| Formula | Space group | System | Theory | Remark | Calculated widest gap near the Fermi level [eV] | Calculated gap between filled and empty levels [eV] | measured |
|---|---|---|---|---|---|---|---|
| cadmium bromide | - | neutral bromine vacancy defect (Vac_{Br}) in a sheet, 36 atoms/cell | GGA-PBE | - | 2.443 | 0.184 | - |
| CdPtF6 | R-3 | Au substituting for Cd, 1 in 4 | r²SCAN | - | 1.747 | 0.000 | - |
| NbO₄Sb | Pna2₁, orthorhombic | neutral antimony vacancy defect (Vac_{Sb}), 48 atoms/cell | r²SCAN+rVV10 | - | 1.774 | 0.000 | undoped NbO4Sb (Pna21): band gap = 3.12 eV (powder) |
| Ga8TeSe7 | P3m1 | neutral Ga vacancy (site 1 of 8), 48-atom cell | r²SCAN+D3(BJ) | - | 0.308 | 0.000 | - |
| Bi₂GeTe₄ | R-3m, rhombohedral | - | LDA | - | 0.486 | 0.486 | band gap = 0.2 eV (0 K) |
| zinc metasilicate | R32, rhombohedral | neutral zinc-on-silicon antisite defect (Zn_{Si}), 40 atoms/cell | GGA-PBEsol | doubtful: the moment doesn't fit the electron count, so bands are partly filled on this k-mesh | 3.258 | 0.000 | - |
| Ga₂In₂SSe₃ | P3m1, trigonal | cadmium at the gallium position (Cd_{Ga}) (site 2 of 2), 1-in-8 replacement | HSE | - | 0.906 | 0.000 | - |
| aluminum monoxycarbide | P-6m2, hexagonal | - | GGA-PBEsol | - | 1.788 | 1.788 | - |